Calculated properties

Q: What does HSE06 on r²SCAN geometries give for an O atom (bonded to 1 Ga and 2 Zn; to 1 In, 1 Ga and 1 Zn without the defect; 3.02 Å from the defect) at interstitial H (charge -1; as a hydroxyl; nearest metals Zn at 2.4 Å, Ga at 2.5 Å, In at 2.7 Å, In at 2.7 Å and In at 2.7 Å) in a-In–Ga–Zn–O with cation ratio In:Ga:Zn = 2:1:3 (remark: such values missed their lab check; a learned potential made the glass; metals trap two of the electrons, and in HSE06 such forms are almost never as stable as charge +1; includes a lasting rearrangement of the glass)?
A: The ¹⁷O quadrupolar coupling constant C_Q is -1.70 MHz.

Q: What does r²SCAN with semicore states give for an O atom (bonded to 2 In and 2 Zn at 1.96 to 2.19 Å) in amorphous In-Zn-O with In:Zn = 1:3 (defect-free, quenched sample 3) (remark: such values missed their lab check; a learned potential made the glass)?
A: The ¹⁷O quadrupolar coupling constant C_Q is -1.95 MHz.

Task: estimate the DFT-r2SCAN result for an O atom (bonded to 3 In at 2.02 to 2.10 Å) in amorphous InGaZnO4 with a low mass density of 5.24 g cm⁻³ (defect-free, quenched sample 4) (remark: such values missed their lab check; a learned potential made the glass).
Answer: ¹⁷O quadrupolar coupling constant C_Q 4.72 MHz and quadrupolar asymmetry parameter η_Q 0.56

Q: What does LAK on r²SCAN geometries give for an O atom (bonded to 4 In at 2.14 to 2.40 Å) in amorphous In-Ga-O with In:Ga = 3:1 (defect-free, quenched sample 4) (remark: such values missed their lab check; a learned potential made the glass)?
A: The ¹⁷O quadrupolar coupling constant C_Q is 3.17 MHz.

Task: estimate the LAK on r²SCAN geometries result for an O atom (bonded to 3 Ga; 2.73 Å from the defect) at interstitial H (charge +1; as a hydroxyl; nearest metals Ga at 2.3 Å, Ga at 2.4 Å, Ga at 2.4 Å, Ga at 2.8 Å and Ga at 3.0 Å) in Ga2O3 in the amorphous state (remark: such values missed their lab check; a learned potential made the glass).
Answer: ¹⁷O quadrupolar coupling constant C_Q -3.48 MHz

Q: What does LAK on r²SCAN geometries give for an O atom (bonded to 3 In; 1.77 Å from the defect) at interstitial H (charge +1; as a hydroxyl; nearest metals Ga at 2.4 Å, In at 2.6 Å, In at 2.6 Å, In at 2.9 Å and In at 3.2 Å) in amorphous In-Ga-O with In:Ga = 1:1 (remark: such values missed their lab check; a learned potential made the glass)?
A: The ¹⁷O quadrupolar coupling constant C_Q is 3.98 MHz.

Task: estimate the r²SCAN with semicore states result for an O atom (bonded to 3 In and 1 Zn at 2.00 to 2.24 Å) in a-In–Ga–Zn–O with cation ratio In:Ga:Zn = 3:1:2 (defect-free, quenched sample 5) (remark: such values missed their lab check; a learned potential made the glass).
Answer: ¹⁷O quadrupolar coupling constant C_Q 1.62 MHz

Q: What does DFT-r2SCAN give for an O atom (bonded to 2 Ga and 2 Zn; 3.36 Å from the defect) at interstitial H (charge -1; as a hydroxyl; nearest metals Ga at 2.3 Å, Zn at 2.8 Å, Ga at 3.0 Å, Ga at 3.1 Å and Ga at 3.1 Å) in amorphous Ga-Zn oxide (Ga:Zn = 5:1) (remark: such values missed their lab check; a learned potential made the glass; metals trap two of the electrons, and in HSE06 such forms are almost never as stable as charge +1)?
A: The ¹⁷O quadrupolar coupling constant C_Q is 2.41 MHz and the quadrupolar asymmetry parameter η_Q is 0.54.

Task: estimate the LAK on r²SCAN geometries result for an O atom (bonded to 3 In and 1 Ga; to 2 In and 1 Ga without the defect; 2.59 Å from the defect) at interstitial H (charge -1; as a hydroxyl; nearest metals Ga at 2.3 Å, Zn at 2.4 Å, Zn at 2.5 Å, Ga at 2.6 Å and In at 2.8 Å) in a-In–Ga–Zn–O with cation ratio In:Ga:Zn = 1:1:2 (remark: such values missed their lab check; a learned potential made the glass; metals trap two of the electrons, and in HSE06 such forms are almost never as stable as charge +1; includes a lasting rearrangement of the glass).
Answer: ¹⁷O quadrupolar coupling constant C_Q 3.11 MHz

Task: estimate the HSE06 on r²SCAN geometries result for an O atom (bonded to 1 In, 1 Ga and 1 Zn; 3.17 Å from the defect) at interstitial H (charge -1; as a hydroxyl; nearest metals Ga at 2.3 Å, Zn at 2.5 Å, Zn at 2.5 Å, Zn at 2.5 Å and Ga at 2.6 Å) in a-In–Ga–Zn–O with cation ratio In:Ga:Zn = 4:2:3 (remark: such values missed their lab check; a learned potential made the glass; it may ionize in a larger cell; metals trap two of the electrons, and in HSE06 such forms are almost never as stable as charge +1).
Answer: ¹⁷O quadrupolar coupling constant C_Q 5.83 MHz

Q: What does DFT-r2SCAN give for an O atom (bonded to 1 In and 2 Ga at 1.85 to 2.14 Å) in a-In–Ga–Zn–O with cation ratio In:Ga:Zn = 2:1:1 (defect-free, quenched sample 6) (remark: such values missed their lab check; a learned potential made the glass)?
A: The ¹⁷O quadrupolar coupling constant C_Q is 4.99 MHz and the quadrupolar asymmetry parameter η_Q is 0.60.

Q: What does LAK on r²SCAN geometries give for an O atom (bonded to 2 Ga and 1 Zn at 1.80 to 1.95 Å) in a-In–Ga–Zn–O with cation ratio In:Ga:Zn = 1:2:1 (defect-free, quenched sample 3) (remark: such values missed their lab check; a learned potential made the glass)?
A: The ¹⁷O quadrupolar coupling constant C_Q is 4.83 MHz.

Task: estimate the LAK on r²SCAN geometries result for an O atom (bonded to 3 In and 1 Zn; 3.89 Å from the defect) at interstitial H (charge -1; as a hydroxyl; nearest metals In at 2.4 Å, In at 2.5 Å, In at 2.8 Å, In at 2.9 Å and In at 2.9 Å) in a-In–Ga–Zn–O with cation ratio In:Ga:Zn = 4:1:1 (remark: such values missed their lab check; a learned potential made the glass; it may ionize in a larger cell; metals trap two of the electrons, and in HSE06 such forms are almost never as stable as charge +1; includes a lasting rearrangement of the glass).
Answer: ¹⁷O quadrupolar coupling constant C_Q -2.51 MHz

Q: What does HSE06 on r²SCAN geometries give for an O atom (bonded to 4 Zn; 3.14 Å from the defect) at interstitial H (charge -1; as a hydroxyl; nearest metals Zn at 2.5 Å, Zn at 2.6 Å, In at 2.7 Å, In at 2.8 Å and Zn at 2.9 Å) in a-In–Ga–Zn–O with cation ratio In:Ga:Zn = 1:1:4 (remark: such values missed their lab check; a learned potential made the glass; it may ionize in a larger cell; metals trap two of the electrons, and in HSE06 such forms are almost never as stable as charge +1; the sign means little, as η is near 1)?
A: The ¹⁷O quadrupolar coupling constant C_Q is -1.94 MHz.

Task: estimate the DFT-r2SCAN result for an O atom (bonded to 2 In and 1 Zn; 2.57 Å from the defect) at interstitial H (charge -1; as H on metal; nearest metals In at 1.8 Å, Zn at 1.9 Å, Ga at 2.7 Å, In at 2.9 Å and In at 3.3 Å) in a-In–Ga–Zn–O with cation ratio In:Ga:Zn = 3:1:1 (remark: such values missed their lab check; a learned potential made the glass; usually not the lowest form at this charge).
Answer: ¹⁷O quadrupolar coupling constant C_Q 5.24 MHz and quadrupolar asymmetry parameter η_Q 0.59

Q: What does DFT-r2SCAN give for an O atom (bonded to 1 In, 1 Ga and 1 Zn; 2.60 Å from the defect) at an O vacancy holding one H (charge +1; as H on metal; the missing O was bonded to 1 In, 1 Ga and 1 Zn; nearest metals Ga at 1.8 Å, In at 2.0 Å, Zn at 2.8 Å, In at 3.4 Å and Zn at 3.7 Å) in a-In–Ga–Zn–O with cation ratio In:Ga:Zn = 5:1:6 (remark: such values missed their lab check; a learned potential made the glass)?
A: The ¹⁷O quadrupolar coupling constant C_Q is 4.95 MHz and the quadrupolar asymmetry parameter η_Q is 0.43.

Q: What does DFT-r2SCAN give for an O atom (bonded to 2 In and 2 Zn; 3.01 Å from the defect) at interstitial H (charge -1; as a hydroxyl; nearest metals Zn at 2.4 Å, Ga at 2.5 Å, In at 2.6 Å, In at 2.7 Å and In at 2.8 Å) in amorphous In-Ga-Zn oxide (In:Ga:Zn = 5:1:3) (remark: such values missed their lab check; a learned potential made the glass; metals trap two of the electrons, and in HSE06 such forms are almost never as stable as charge +1)?
A: The ¹⁷O quadrupolar coupling constant C_Q is 1.62 MHz and the quadrupolar asymmetry parameter η_Q is 0.70.

Q: What does LAK on r²SCAN geometries give for an O atom (bonded to 3 In; 3.23 Å from the defect) at an O vacancy (charge +2; the missing O was bonded to 3 In; nearest metals In at 2.0 Å, In at 2.3 Å, In at 2.7 Å, In at 3.2 Å and In at 3.3 Å) in amorphous In-Zn oxide (In:Zn = 5:1) (remark: such values missed their lab check; a learned potential made the glass)?
A: The ¹⁷O quadrupolar coupling constant C_Q is 5.25 MHz.

Task: estimate the DFT-r2SCAN result for an O atom (bonded to 4 In; 3.52 Å from the defect) at interstitial H (charge -1; as a hydroxyl; nearest metals In at 2.6 Å, In at 2.7 Å, In at 2.8 Å, In at 2.9 Å and In at 2.9 Å) in In2O3 in the amorphous state (remark: such values missed their lab check; a learned potential made the glass; it may ionize in a larger cell; metals trap two of the electrons, and in HSE06 such forms are almost never as stable as charge +1; includes a lasting rearrangement of the glass).
Answer: ¹⁷O quadrupolar coupling constant C_Q -3.19 MHz and quadrupolar asymmetry parameter η_Q 0.35

Q: What does LAK on r²SCAN geometries give for an O atom (bonded to 1 In, 1 Ga and 1 Zn; 3.51 Å from the defect) at interstitial H (charge +1; as a hydroxyl; nearest metals In at 2.3 Å, Ga at 2.6 Å, In at 2.6 Å, In at 2.7 Å and Ga at 2.9 Å) in a-In–Ga–Zn–O with cation ratio In:Ga:Zn = 2:2:1 (remark: such values missed their lab check; a learned potential made the glass)?
A: The ¹⁷O quadrupolar coupling constant C_Q is 5.32 MHz.

Task: estimate the DFT-r2SCAN result for an O atom (bonded to 1 Ga and 2 Zn; 2.78 Å from the defect) at an O vacancy holding two H (charge 0; as two H on metals; the missing O was bonded to 2 Ga and 1 Zn; nearest metals Ga at 1.7 Å, Zn at 1.9 Å, Ga at 2.9 Å, Zn at 3.4 Å and Zn at 3.6 Å) in amorphous Ga-Zn-O with Ga:Zn = 1:5 (remark: such values missed their lab check; a learned potential made the glass; includes a lasting rearrangement of the glass).
Answer: ¹⁷O quadrupolar coupling constant C_Q 3.93 MHz and quadrupolar asymmetry parameter η_Q 0.84